{"formula": "diamond cubic Si", "sg": "Fd-3m", "case": "nitrogen-tin pair (N_Si–Sn_Si), charge 0, spin 1/2, about C3v symmetry, nucleus: Si with 4 Si at 2.35 to 2.36 Å, 7.78 Å from the atom with the most spin, mean of 3 alike", "xc": "hybrid DFT (HSE06)", "remark": "the isotropic part lacks core polarization", "principal ²⁹Si hyperfine value (smallest in size) [MHz]": -6.35, "principal ²⁹Si hyperfine value (middle in size) [MHz]": -6.75, "principal ²⁹Si hyperfine value (largest in size) [MHz]": -8.35}